{"compound": "the gas-phase reaction Al(OtBu)3 → Al(OH)(OtBu)2 + Me2C=CH2", "method": "transition-state theory on r2SCAN-D4//PBE0-D3(BJ)", "remark": "not checked against measurements", "log10 of the high-pressure rate constant in s⁻¹ (200 °C)": -11.1, "log10 of the high-pressure rate constant in s⁻¹ (300 °C)": -6.6, "log10 of the high-pressure rate constant in s⁻¹ (400 °C)": -3.5}
{"compound": "the reaction CH2CHCH2* + O* → CH2CCH2* + OH* on Ir(211)", "method": "RPBE//rev-vdW-DF2", "remark": "a much lower path may exist", "activation barrier from the separately adsorbed reactants [eV]": 2.63}
{"compound": "gas-phase dissociative ionization e⁻ + PH(OMe) → P(OMe) + H⁺ + 2 e⁻", "method": "ωB97M-V//ωB97X-D3(BJ)", "remark": "not checked against measurements", "thermochemical threshold energy at 0 K [eV]": 16.61}
{"compound": "Al adatom on Al(1 ML)/Cu(111), pseudomorphic", "method": "PBEsol", "remark": "not checked against measurements; the adatom is metastable, as it's lower once it enters or rearranges the surface; it may sink or react before it hops; the adatom is partly embedded, or the surface buckles under it; the added element's arrangement is assumed", "hopping diffusion barrier in the easiest direction [eV]": 0.120}
{"compound": "Ta2N", "space_group": "P-31m", "system": "H trapped at a vacancy of N, the lowest of the inequivalent N sites, H next to 6 Ta", "method": "PBEsol on rescaled r2SCAN geometries", "remark": "not checked against measurements", "binding energy of interstitial H to the vacancy (positive if they attract, without zero-point energy) [eV]": 0.63, "binding energy of interstitial H to the vacancy (positive if they attract, with zero-point energy from r2SCAN) [eV]": 0.62}
{"compound": "pair of neutral Ga and As atoms in vacuum", "system": "lowest-energy state found, with respect to the isolated atoms", "method": "scalar-relativistic LDA", "remark": "not checked against measurements", "interaction energy (2 Å apart) [eV]": -2.032, "interaction energy (2.2 Å apart) [eV]": -2.639}
{"compound": "H-terminated Si(100)-(2×1) (one H per dimer atom) vs. a-SiO₂ (4.1 OH/nm²)", "system": "initial uptake of SiH3Cl with no inhibitor, at 10 Pa precursor", "method": "transition-state theory on r2SCAN+rVV10 (no better than guessing on published processes)", "remark": "this method missed its lab check on sticking probabilities; first steps on ideal surfaces, not a film's selectivity; one patch of a glass that a learned potential made; the slab has a lower form; this approach missed its lab check on selectivity", "log10 of the uptake rate on H-terminated Si over that on SiO2 (400 °C)": -7.0, "log10 of the uptake rate on H-terminated Si over that on SiO2 (500 °C)": -5.9, "log10 of the uptake rate on H-terminated Si over that on SiO2 (600 °C)": -5.0}
{"compound": "gaseous Zn(SiMe3)", "system": "name: (trimethylsilyl)zinc", "method": "binary-encounter-Bethe (BEB) theory on Hartree-Fock orbitals with an ωB97M-V threshold", "remark": "not checked against measurements", "peak total electron-impact ionization cross section [Å²]": 16.0, "electron energy at the peak of the ionization cross section [eV]": 66}
{"compound": "RhAl", "space_group": "Pm-3m", "system": "randomly placed Rh vacancies, 11.8 per 100 lattice sites, or 24% of the Rh sites, atoms at rest, averaged over directions", "method": "PBEsol + Kubo-Greenwood", "remark": "not checked against measurements", "residual resistivity [μΩ cm]": 98.7, "residual resistivity per defect concentration [μΩ cm per % of sites]": 8.4}
{"compound": "non-crystalline InGaZnO₄ formed by cooling at 270 kelvin per picosecond", "system": "Ga atom (neighbours O at 1.81, 1.87 and 1.88 Å; H at 1.62 Å; nearest metal Zn at 2.83 Å; 1.62 Å from the defect) at an O vacancy holding one H (charge 0; as H on metal; the missing O was bonded to 2 In and 1 Ga; nearest metals Ga at 1.7 Å, In at 2.3 Å, In at 3.3 Å, Ga at 3.5 Å and Zn at 3.7 Å)", "method": "r2SCAN", "remark": "a learned potential made the glass; this form is never the stable one in HSE06", "net s spin on the atom (in its PAW sphere) [electrons]": 0.003, "net p spin on the atom (in its PAW sphere) [electrons]": 0.004, "net d spin on the atom (in its PAW sphere) [electrons]": 0.001}
{"compound": "amorphous HfO₂ with 6.7×10¹⁴ F atoms/cm²", "system": "reaction HfI* + F* + HI(g) → HfI2* + HF(g) at a top Hf atom (originally bonded to 5 F and 1 O), 1.19 nm² supercell", "method": "HSE06-D3(BJ)//r2SCAN+rVV10", "remark": "not checked against measurements; a state may be metastable; one patch of a glass that a learned potential made; the surface is metastable, as it has a lower form", "reaction energy of the ligand's uptake [eV]": 0.22}
{"compound": "pair of neutral Y and Cs atoms in vacuum", "system": "spin-polarized (unrestricted), lowest state found", "method": "scalar-relativistic LDA", "remark": "unlike r2SCAN's", "net number of unpaired spins (0.6 Å apart)": 2, "net number of unpaired spins (1.1 Å apart)": 0.00, "net number of unpaired spins (1.4 Å apart)": 2, "net number of unpaired spins (1.5 Å apart)": 2, "net number of unpaired spins (1.6 Å apart)": 2}
{"compound": "aqueous [RuF3(H2O)3]⁻", "system": "octahedral, singlet", "method": "B3LYP-D4/C-PCM with 12 explicit outer waters", "mean bond length from Ru to F [Å]": 2.134, "mean bond length from Ru to water [Å]": 2.161, "number of hydrogen bonds donated to the outer waters": 6, "number of hydrogen bonds accepted from the outer waters": 9}
{"compound": "SiO₂(101) surface in the α-cristobalite phase with a silanol number of 4.9 OH/nm² (single silanols)", "system": "etch step (*O)SiF3 + HBr(g) → *OH + SiBrF3(g) (HBr breaking the last Si-O back bond; once the site has reacted with 2 HF), cell area 1.63 nm²", "method": "transition-state theory on HSE06-D3(BJ)//r2SCAN+rVV10", "remark": "r2SCAN+rVV10 missed its lab check on barriers; a higher saddle may lie on the way; the saddle covers only a later part of the step", "log10 of the rate of crossing the barrier in s⁻¹ (from the gas at 1 Torr, per free site, 25 °C)": -15.4, "log10 of the rate of crossing the barrier in s⁻¹ (from the gas at 1 Torr, per free site, 250 °C)": -8.0, "log10 of the rate of crossing the barrier in s⁻¹ (from the gas at 1 Torr, per free site, 600 °C)": -4.0, "log10 of the rate constant of crossing the barrier in s⁻¹ (from the start of the path, 25 °C)": -10.1, "log10 of the rate constant of crossing the barrier in s⁻¹ (from the start of the path, 250 °C)": -0.1, "log10 of the rate constant of crossing the barrier in s⁻¹ (from the start of the path, 600 °C)": 5.2}
{"compound": "bare bixbyite In₂O₃(111) surface", "system": "reaction In* + Htfac(g) → In(tfac)* + H* (on O) (tfac = trifluoroacetylacetonate) at a top In atom (originally bonded to 5 O), 1.78 nm² supercell", "method": "rev-vdW-DF2//r2SCAN+rVV10", "remark": "not checked against measurements; a state may be metastable", "reaction energy of the ligand's uptake [eV]": -1.60}
{"compound": "O-deficient, N-doped tetragonal ZrO₂ (P42/nmc) with 3.12% N on anion sites and 1.56% compensating vacancies on O sites", "system": "clamping: polar-phase (001) plane at +2% biaxial strain, orientation: lowest in energy for this phase, cell: Zr₃₂O₆₁N₂", "method": "r2SCAN+rVV10", "remark": "not checked against measurements; the tetragonal cell is distorted, and is tetragonal only on average", "shortest edge of the pseudocubic cell [Å]": 5.146, "middle edge of the pseudocubic cell [Å]": 5.166, "longest edge of the pseudocubic cell [Å]": 5.372}